Calculated properties

According to DFT (r2SCAN), HfTa<sub>3</sub>Fe<sub>8</sub> in R3m has a mean atomic volume of 13.7 Å³ per atom.
According to DFT (r2SCAN), SrCa<sub>4</sub>Co<sub>2</sub>N<sub>4</sub> in P4/ncc has a mean atomic volume of 18.3 Å³ per atom.
According to r²SCAN+rVV10, CaBiSe<sub>2</sub>F in P4/nmm has a mean atomic volume of 23.5 Å³ per atom.
At the r²SCAN+rVV10 level, LiTl<sub>2</sub>SnBr<sub>5</sub> in Cmc2<sub>1</sub> shows a mean atomic volume of 30.8 Å³ per atom.
According to r²SCAN+U+rVV10, hexagonal rubidium trichloromanganate in P6<sub>3</sub>/mmc has a mean atomic volume of 25.9 Å³ per atom.
At the DFT (r2SCAN) level, LaCoN in P4<sub>2</sub>/mmc shows a mean atomic volume of 16.6 Å³ per atom.
According to r²SCAN+rVV10, triclinic ZnB₁₂H₁₂ in P1̄ has a mean atomic volume of 9.0 Å³ per atom.
According to r²SCAN+rVV10, Cs<sub>2</sub>KGaCl<sub>6</sub> in Fm-3m has a mean atomic volume of 29.8 Å³ per atom.